Calculated properties

When CdTe with a ZnTe content of 25% and arsenic doping of 10^17.4 cm⁻³, for a growth temperature of 420 °C and an anion share of 0.2 is calculated with VASP (PBEsol), the log10 of the holes per cm³ is 17.33 and the supersaturation is -0.355 eV.
We ran VASP (PBEsol) on GaAs, doped with 10^19.85 cm⁻³ Be and 10^18.8 cm⁻³ Te, grown at 1000 °C with anion share 0.65 and 10^−1 bar of hydrogen, annealed at 475 °C and found that its log10 of the holes per cm³ is 19.81, its acceptor level is 0.0202 eV, its log10 of the compensating charge per cm³ is 18.57 and its supersaturation is -0.448 eV.
We ran our DFT code (r²SCAN) on SnO:Na ([Na] = 10^18.8 cm⁻³, growth temperature 500 °C, anion share 1) and found that its log10 of the holes per cm³ is 19.38, its acceptor level is 0.0606 eV and its supersaturation is -0.213 eV.
When CuGaSe2, doped with 10^16 cm⁻³ Zn and 10^20.7 cm⁻³ Ag, grown at 950 °C with anion share 1 and copper share 0.5 and 10^−2 bar of hydrogen, annealed at 400 °C is calculated with HSE (33% exact exchange) defect energies with mass action, the log10 of the holes per cm³ is 19.89, the log10 of the solubility per cm³ is 21.25 and the supersaturation is -0.156 eV.
We ran our DFT code (r²SCAN) on SnSe:Na ([Na] = 10^19.6 cm⁻³, growth temperature 700 °C, anion share 1) and found that its log10 of the holes per cm³ is 20.41, its acceptor level is 0.00104 eV, its log10 of the compensating charge per cm³ is 15.81 and its supersaturation is -0.308 eV.
We ran VASP (PBEsol with hybrid band edges) on GaAs:Zn ([Zn] = 10^19.15 cm⁻³, growth temperature 600 °C, anion share 0.7) and found that its log10 of the holes per cm³ is 19.15, its log10 of the compensating charge per cm³ is 15.94, its log10 of the solubility per cm³ is 19.73 and its supersaturation is -0.208 eV.
When B-doped 4H-SiC (10^16 cm⁻³) grown at 1800 °C with an anion share of 0.9 is calculated with VASP (PBEsol with hybrid band edges), the log10 of the holes per cm³ is 14.65, the log10 of the compensating charge per cm³ is 13.49, the log10 of the solubility per cm³ is 18.95 and the supersaturation is -1.58 eV.
We ran our DFT code (r²SCAN) on InSe:Cd ([Cd] = 10^18 cm⁻³, growth temperature 325 °C, anion share 0.6) and found that its log10 of the holes per cm³ is 17.57, its acceptor level is 0.0587 eV, its log10 of the compensating charge per cm³ is 17.32 and its supersaturation is 0.316 eV.
We ran VASP (PBEsol) on CuGaS2 with 39% CuAlS2, doped with 10^19 cm⁻³ Mg, grown at 400 °C with anion share 1 and copper share 1 and found that its log10 of the holes per cm³ is 20.13, its log10 of the compensating charge per cm³ is 16.66 and its supersaturation is 0.0808 eV.
We ran HSE (25% exact exchange in Si, 33% in Ge) defect energies with mass action on gallium-doped silicon grown at 1200 °C with a dopant concentration of 10^19.78 cm⁻³ and found that its log10 of the holes per cm³ is 19.78, its log10 of the solubility per cm³ is 20.06 and its supersaturation is -0.159 eV.
When AlSb, doped with 10^19.3 cm⁻³ Zn, grown at 800 °C with anion share 0.9 and 10^−1 bar of hydrogen, annealed at 400 °C is calculated with VASP (PBEsol with hybrid band edges), the log10 of the holes per cm³ is 19.29, the acceptor level is 0.0335 eV and the supersaturation is -0.303 eV.
We ran our DFT code (r²SCAN) on WS₂:Nb ([Nb] = 10^20.3 cm⁻³, growth temperature 1100 °C, anion share 0.85) and found that its log10 of the holes per cm³ is 20.30 and its supersaturation is -0.414 eV.
We ran our DFT code (r²SCAN) on Ge, doped with 10^19.45 cm⁻³ Ga, grown at 700 °C and found that its log10 of the holes per cm³ is 19.45, its log10 of the solubility per cm³ is 20.82 and its supersaturation is -0.755 eV.
When SnS with a SnSe content of 50% and sodium doping of 10^18.6 cm⁻³, for a growth temperature of 300 °C and an anion share of 1 is calculated with VASP (PBEsol with hybrid band edges), the log10 of the holes per cm³ is 18.62, the acceptor level is 0.00151 eV, the log10 of the solubility per cm³ is 19.56 and the supersaturation is -0.231 eV.
We ran our DFT code (r²SCAN) on CdTe with a ZnTe content of 25% and lithium doping of 10^20.6 cm⁻³, for a growth temperature of 1000 °C and an anion share of 1 and found that its log10 of the holes per cm³ is 20.32, its acceptor level is 0.0485 eV, its log10 of the solubility per cm³ is 21.20 and its supersaturation is -0.115 eV.
We ran VASP (PBEsol with hybrid band edges) on beryllium-doped BP containing 40 mol% BAs, with a dopant concentration of 10^18.5 cm⁻³, after growth in 10^−3 bar of hydrogen at 900 °C and anion share 0 followed by annealing at 575 °C and found that its log10 of the holes per cm³ is 18.27 and its supersaturation is -0.102 eV.